Calculations on the recoil ejection of O from the surface of initially bare Al(110), then modified (added O: 8.9 per nm²) (kick along the outward normal to the O atom, which has 2 O-Al bonds to the surface and is outermost, 0.90 nm² cell at 0 K, one trajectory after a recoil of 11.0 eV) with r2SCAN molecular dynamics yield a magnetization integrated over the atomic spheres of the O at 60.84 fs of 1.24 μ_B and a magnetization integrated over the atomic spheres of the O at 79.02 fs of 1.31 μ_B.